We ran r2SCAN+rVV10 on BaVO<sub>3</sub>Cl (Pnma) and found that its volume per atom is 16.7 A^3/atom.

When the (120) face of InAl<sub>3</sub>N<sub>4</sub> (Pmn2<sub>1</sub>) is calculated with r2SCAN, the surface energy γ is 2.09 J/m².

When the (010) face of Zn<sub>6</sub>GaHfTiO<sub>4</sub>N<sub>5</sub> (Cc) is calculated with r2SCAN, the r2SCAN molecular adsorption energy of CH<sub>4</sub> is -0.54 eV.

We ran r2SCAN on Sr2CaWO6 (P21/c) and found that its shear elastic modulus is 65 GPa and its modulus of elasticity in tension is 167 GPa.

When LaY<sub>2</sub>Hf<sub>6</sub>N<sub>9</sub> (P-31m) is calculated with r2SCAN, the volume per atom is 12.8 A^3/atom.

We ran G₀W₀@r2SCAN (with r2SCAN's spin-orbit coupling added) on Li<sub>2</sub>(NH<sub>3</sub>)Te (P2<sub>1</sub>/c) and found that its theoretical G0W0+SOC direct band gap is 4.31 eV and its theoretical G0W0+SOC direct–fundamental gap difference is 0.00 eV.

We ran r2SCAN+rVV10 on Rb2NaLiCa4I12 (C2/m) and found that its density ρ is 3.68 g/cm³, its energy relative to competing phases is 31 meV per atom and its cohesion energy is 3.25 eV per atom.

When the (311) face of Ni<sub>6</sub>IrZn<sub>3</sub>Ga<sub>2</sub> (Pmmm) (nonmagnetic calculation) is calculated with r2SCAN, the surface energy γ is 1.70 J/m².